DFT results

compound & symmetry & method & colour CIELAB (L*) & colour CIELAB (a*) & colour CIELAB (b*) & colour CIELAB (C*) \\
\hline
TaNb6Rh & Amm2 & r2SCAN & 84 & -1 & 5 & 5 \\